DFT results

Within r²SCAN, MnP-type palladium monogermanide (space group Pnma) (under an applied pressure of 5 GPa) is found to have an electronic density of states near the Fermi level (within about 0.2 eV) of 0.225 states/eV per atom.
Hf4CN3 (space group Cmmm) (on the lattice of Ti4CN3) was studied in MS0, where its electronic density of states near the Fermi level (within about 0.2 eV) equals 0.215 states/eV per atom.
Within BEEF-vdW, AlHfTa (space group P6_3/mmc) is found to have an electronic density of states near the Fermi level (within about 0.2 eV) of 0.382 states/eV per atom, a Hill shear modulus of 75.78 GPa, a modulus of elasticity (Hill average) of 193.9 GPa, an elastic constant C11 of 257.0 GPa, an elastic constant C12 of 119.6 GPa and an elastic constant C13 of 58.21 GPa.
Within r2SCAN+SOC, Ag2AlBaTe4 (space group I-42m) is found to have an electronic density of states near the Fermi level (within about 0.2 eV) of 0.379 states/eV per atom.
scandium monoantimonide (ScSb) (space group P6_3/mmc) (starting from the NiAs-type structure) was studied in r²SCAN, where its electronic density of states near the Fermi level (within about 0.2 eV) equals 0.188 states/eV per atom, its mean Fermi speed equals 4.916 10⁵ m/s, its Hill shear modulus equals 43.63 GPa, its modulus of elasticity (Hill average) equals 108.5 GPa, its total energy with respect to the NaCl-type structure equals 2.73 meV/atom and its ν (Hill average) equals 0.243.
CrIr3 (space group Pm-3m) was studied in r2SCAN+SOC, where its electronic density of states near the Fermi level (within about 0.2 eV) equals 0.687 states/eV per atom, its largest atomic spin magnetic moment equals 2.465 Bohr magnetons and its maximum absolute local orbital moment equals 0.079 Bohr magnetons.
Within HSE06, GePbPt5 (space group P4/mmm) is found to have an electronic density of states near the Fermi level (within about 0.2 eV) of 0.106 states/eV per atom, a Hill shear modulus of 67.12 GPa, a modulus of elasticity (Hill average) of 181.0 GPa, an elastic constant C11 of 275.7 GPa, an elastic constant C12 of 189.0 GPa and an elastic constant C13 of 147.8 GPa.
AlIr2Ta2 (space group P4/mbm) (constrained to the Ta2Co2Al lattice) was studied in r²SCAN, where its electronic density of states near the Fermi level (within about 0.2 eV) equals 0.462 states/eV per atom.
Sc3As2Te (space group P-3m1) was studied in LAK, where its electronic density of states near the Fermi level (within about 0.2 eV) equals 0.290 states/eV per atom.
Within PBEsol, Fe2OY (space group Imma) (-1.5% [010] uniaxial strain, lateral dimensions fixed) is found to have an electronic density of states near the Fermi level (within about 0.2 eV) of 0.519 states/eV per atom, a spin polarisation in the vicinity of the Fermi level of -43.84 %, a largest atomic spin magnetic moment of 0.936 Bohr magnetons and an applied uniaxial stress (σ > 0 for tension) of -7.419 GPa.
LaSn (space group Cmcm) (+1.5% [100]/[010] shear strain) was studied in SCAN+rVV10, where its electronic density of states near the Fermi level (within about 0.2 eV) equals 0.739 states/eV per atom and its mean Fermi speed equals 3.617 10⁵ m/s.
Within BLYP, MoPd8V (space group P4/m) is found to have an electronic density of states near the Fermi level (within about 0.2 eV) of 0.898 states/eV per atom.
Mn4NiPt4 (space group I4/mmm) was studied in HSE06 (remark: not the ground state), where its electronic density of states near the Fermi level (within about 0.2 eV) equals 0.380 states/eV per atom, its spin polarisation in the vicinity of the Fermi level equals -34.83 % and its largest atomic spin magnetic moment equals 4.139 Bohr magnetons.
MnPd6Ta (space group P4/mmm) (under an applied pressure of 5 GPa) was studied in HSE06, where its electronic density of states near the Fermi level (within about 0.2 eV) equals 0.198 states/eV per atom, its spin polarisation in the vicinity of the Fermi level equals 17.93 % and its largest atomic spin magnetic moment equals 4.469 Bohr magnetons.
LiMgPbPt (space group F-43m) was studied in r²SCAN, where its electronic density of states near the Fermi level (within about 0.2 eV) equals 0.261 states/eV per atom, its mean Fermi speed equals 9.887 10⁵ m/s, its Hill shear modulus equals 30.31 GPa, its modulus of elasticity (Hill average) equals 80.87 GPa, its elastic constant C11 equals 98.80 GPa and its elastic constant C12 equals 72.52 GPa.
Within PBEsol, CsAgPdSe2 (space group Imm2) (on the lattice of CsKPdSe2) is found to have an electronic density of states near the Fermi level (within about 0.2 eV) of 0.043 states/eV per atom.
Within PBEsol, cesium thallium trichloride (CsTlCl3) (space group Pm-3m) is found to have an electronic density of states near the Fermi level (within about 0.2 eV) of 0.199 states/eV per atom.
copper monoxide (CuO) (space group P4_2/mmc) (+1.5% [001]/[100] shear strain) was studied in r²SCAN, where its electronic density of states near the Fermi level (within about 0.2 eV) equals 0.539 states/eV per atom, its mean Fermi speed equals 3.062 10⁵ m/s, its E_strain equals 0.054 meV/atom and its shear stress equals 0.113 GPa.
Ba2BiN6Sc (space group P4/mmm) ([110] axis strained uniaxially by +2.4%) was studied in AM05, where its electronic density of states near the Fermi level (within about 0.2 eV) equals 1.072 states/eV per atom.
CoNb7 (space group Im-3m) was studied in r2SCAN+rVV10, where its electronic density of states near the Fermi level (within about 0.2 eV) equals 0.988 states/eV per atom, its spin polarisation in the vicinity of the Fermi level equals 5.18 % and its largest atomic spin magnetic moment equals 1.472 Bohr magnetons.
Au2CuSn4 (space group C2/m) (at 1 GPa) was studied in PBEsol, where its electronic density of states near the Fermi level (within about 0.2 eV) equals 0.323 states/eV per atom.
PtSnU (space group P-62m) ([1-100] axis strained uniaxially by +0.5%) was studied in HISS, where its electronic density of states near the Fermi level (within about 0.2 eV) equals 0.224 states/eV per atom, its spin polarisation in the vicinity of the Fermi level equals 42.38 % and its largest atomic spin magnetic moment equals 2.713 Bohr magnetons.
Within LDA, BiSSn (space group C2/m) (under an applied pressure of 6 GPa) is found to have an electronic density of states near the Fermi level (within about 0.2 eV) of 0.224 states/eV per atom.
Within WC, HoSe2Tl (space group R-3m) is found to have an electronic density of states near the Fermi level (within about 0.2 eV) of 4.161 states/eV per atom, a mean Fermi speed of 0.297 10⁵ m/s, a spin polarisation in the vicinity of the Fermi level of -98.04 % and a largest atomic spin magnetic moment of 3.701 Bohr magnetons.
Within PBEsol+SOC, C2FeSc (space group Amm2) (constrained to the ErFeC2 lattice) is found to have an electronic density of states near the Fermi level (within about 0.2 eV) of 0.613 states/eV per atom, a largest atomic spin magnetic moment of 0.730 Bohr magnetons and a maximum absolute local orbital moment of 0.020 Bohr magnetons.
Within PBEsol, Cd2LaNi (space group Cmcm) (+1.5% uniaxial strain along [010]) is found to have an electronic density of states near the Fermi level (within about 0.2 eV) of 0.484 states/eV per atom, an E_strain of 1.281 meV/atom and an applied uniaxial stress (σ > 0 for tension) of 1.417 GPa.
Within MS1, C5Si2TiV2 (space group P3m1) (constrained to the W2TiSi2C5 lattice) is found to have an electronic density of states near the Fermi level (within about 0.2 eV) of 0.240 states/eV per atom, a spin polarisation in the vicinity of the Fermi level of 35.70 % and a largest atomic spin magnetic moment of 0.710 Bohr magnetons.
Within PBEsol, CmPt2 (space group Fd-3m) (+1% uniaxial strain along [111]) is found to have an electronic density of states near the Fermi level (within about 0.2 eV) of 0.504 states/eV per atom, a largest atomic spin magnetic moment of 6.693 Bohr magnetons, an E_strain of 1.440 meV/atom and an applied uniaxial stress (σ > 0 for tension) of 2.448 GPa.
Ti3TaC2N2 (space group R-3m) was studied in SG4, where its electronic density of states near the Fermi level (within about 0.2 eV) equals 0.347 states/eV per atom.
Within HSE06, Ag2Pd5Te (space group I4mm) is found to have an electronic density of states near the Fermi level (within about 0.2 eV) of 0.258 states/eV per atom, a Hill shear modulus of 12.34 GPa, a modulus of elasticity (Hill average) of 35.78 GPa, an elastic constant C11 of 117.5 GPa, an elastic constant C12 of 115.7 GPa and an elastic constant C13 of 109.6 GPa.
Within PBEsol, Nb3Si2 (space group P4/mbm) (under biaxial strain of +1.6% in the (100) plane, other dimensions fixed) is found to have an electronic density of states near the Fermi level (within about 0.2 eV) of 0.700 states/eV per atom, an E_strain of 10.25 meV/atom and a mean in-plane stress (negative in compression) of 6.939 GPa.
CdCoRhTi (space group F-43m) was studied in HISS, where its electronic density of states near the Fermi level (within about 0.2 eV) equals 0.098 states/eV per atom, its Hill shear modulus equals 90.62 GPa, its modulus of elasticity (Hill average) equals 235.5 GPa, its elastic constant C11 equals 298.3 GPa, its elastic constant C12 equals 144.2 GPa and its elastic constant C44 equals 101.0 GPa.